Computed values

| formula | symmetry | theory | calculated VBM–CBM gap [eV] |
|---|---|---|---|
| cubic polonium dioxide | Pa-3, no. 205 | HSE06 | 2.8 |
| trigonal Ir6 Li3 Mo2 Sc1 | P-3m1, no. 164 | r2SCAN+rVV10 | 0.0 |